Computed values

formula, space group, case, method, density of states within about 0.4 eV of the Fermi level [states/eV per atom]
orthorhombic Y2Au3Ga4Al, #21, "Hf atom occupying an Y lattice site, 1 in 6", MS1, 0.341
trigonal Ti6Sn2O, #164, "neutral missing Ti atom, 27-atom cell", DFT-PBEsol, 1.027